Simulation summary

| Compound | Space group | System | Theory | Remark | Result |
|---|---|---|---|---|---|
| ordered TiSe0.25S1.75 | - | two-dimensional crystal, +1.5% uniaxial strain along the shortest lattice vector | GFN1-xTB (tight binding) | doubtful: the cells may differ in a second way, such as a distortion that only some of them made, so their differences needn't come from the stated change | calculated band gap 0.48 eV |
| titania | I4_1/amd | with the lattice vectors of HfO2 | MACE-MPA-0+D3(BJ) (machine-learned potential) | - | softest optical mode frequency at q = 0 (negative if unstable) -278.6 cm-1 |
| Co5Pd3 | C2/m | uniaxial strain ε = -3% along [010] | PBEsol | - | DOS within ~0.2 eV of EF 1.027 states/eV per atom; spin polarization near the Fermi level -73.03 %; largest single-site spin moment (m_max) 1.846 Bohr magnetons; strain energy Es 11.02 meV atom⁻¹; uniaxial tensile stress (negative in compression) -10.02 GPa |
| LuGaAl2O6 | R3 | biaxially strained by -1.2% in the (10-10) plane | PBE | - | cell volume per atom 10.1 Å3/atom |
| FePd2PtNi4 | P4mm | +2.25% uniaxial deformation along [001], cell otherwise fixed | PBE | - | average nearest-neighbour interatomic distance 2.567 angstrom; shortest Pt nearest-neighbour distance 2.604 angstrom; maximum first-shell Pt–neighbour separation r_max 2.810 angstrom |
| GaAl5P2Sb4 | Cm | uniaxial strain ε = +4.5% along [010] | PBEsol | - | maximum first-shell Al–neighbour separation r_max 2.682 angstrom; average transverse strain -1.195 % |
| Al6PAs3Sb2 | Cm | P = 4 GPa | PBE | - | a 17.63 angstrom; b-axis lattice constant 4.066 angstrom; c lattice constant 8.153 angstrom; crystallographic density Dx 3.860 g/cm³; average nearest-neighbour interatomic distance 2.444 angstrom; shortest Sb nearest-neighbour distance 2.591 angstrom |
| Cs2LiNi3F12 | C2/m | - | r2SCAN | - | largest single-site spin moment (m_max) 0.920 Bohr magnetons |